Simulation summary

r2SCAN+rVV10 gives orthorhombic Cd1 Cs1 Er1 Te3 (space group Cmcm, No. 63) a specific isochoric heat capacity cv at T = 298 K of 0.185 J/(g K).
r2SCAN + spin-orbit coupling gives holes in triclinic Ge7 Si25 (space group P1, No. 1) (remark: The undoped crystal's own electrons and holes change the coefficient by 10 μV/K or more up to 10¹⁹ per cm³ at 900 K, and the second set's often at heavier doping and lower temperature too. Those values hang on the gap, and on giving electrons and holes the same relaxation time. r2SCAN usually makes a gap too narrow. HSE06 gives these bands a gap of 1.04 eV) a S at carrier concentration 1e+18 cm⁻³ and T = 300 K of 476 μV K⁻¹, a S at carrier concentration 1e+19 cm⁻³ and T = 300 K of 286 μV K⁻¹, a S at carrier concentration 1e+20 cm⁻³ and T = 300 K of 128 μV K⁻¹ and a S at carrier concentration 1e+21 cm⁻³ and T = 300 K of 31 μV K⁻¹.